Formula  Space group  Case  Method  Remark  Result
Cu2HgSiSe2Te2  Fmm2  neutral mercury-on-silicon antisite defect (HgSi), 32-atom cell, μ_i = μ_i(pure element)  DFT (PBEsol)  -  defect formation energy 0.80 eV
(10-10) HfNiAuAl surface  P-3m1  7.3 Å thin film  r2SCAN meta-GGA  -  surface energy 2.21 J/m²
ordered In0.375Ga0.5Al0.125N  P3m1  -  r2SCAN50  -  theoretical widest gap near the Fermi level 4.009 eV; theoretical gap between filled and empty levels 4.009 eV
GaAl2AsSb2  Cm  (010) surface, 8.5 Å film  HSE06 hybrid DFT  -  theoretical band gap 1.40 eV
La2AgBi  P4/mmm  neutral silver-on-bismuth antisite defect (AgBi), 32-atom supercell  MS0  -  density of states within about 0.4 eV of the Fermi level 0.887 states/eV per atom
calcium tungstate (CaWO4)  I4_1/amd  (100)-oriented surface, 7.4 Å thin film  r2SCAN meta-GGA  -  surface energy 0.42 J/m²
(110) VWGe4 surface  P4/mmm  9.3 Å thin film  HSE06 hybrid DFT  doubtful  work function 4.40 eV
(11-20) CaCuZnAl surface  R3m  6.4 Å thin film  r2SCAN+D3(BJ)  doubtful: it includes the strain energy of another functional's geometry  surface energy 1.31 J/m²
La2Ru3Ni  R-3m  -  r2SCAN meta-GGA  -  volume 18.2 Å³ per atom
Cu2HfSe3  C2/m  -  HSE06 hybrid DFT  -  volume 21.3 Å³ per atom
Sc4Pd2Al  R-3m  -  WC  -  density of states within about 0.2 eV of the Fermi level 0.876 states/eV per atom
(10-10) CaVGe3 surface  P6_3/mmc  10.6 Å thin film  HISS  -  theoretical band gap 0.00 eV
(010) ZrPdIn2 surface  Cmcm  10.4 Å thin film  r2SCAN+rVV10  -  work function 3.96 eV
ZrCrTa2C4  C2/m  -  HSEsol  -  net moment 0.31 μB per atom
Sc3Ir2Cu  P4/mmm  -  DFT-LDA  -  theoretical band gap 0.00 eV
Fe2ZnAl  P4/mmm  neutral zinc-site vacancy (VZn), 32-atom supercell  r2SCAN meta-GGA  -  density of states within about 0.4 eV of the Fermi level 0.536 states/eV per atom; spin polarisation near the Fermi level -42.48 %; largest spin moment on one atom 2.657 μB